Simulation summary

r2SCAN predicts that tetragonal Co2Pt3Si10 [I4/mmm] (biaxial ε∥ = +2.4%, (001) plane) has a DOS within ~0.4 eV of EF of 0.167 states/eV per atom, an E_strained − E_unstrained of 8.502 meV atom⁻¹ and an average in-plane normal stress (+ tensile, − compressive) of 3.759 GPa.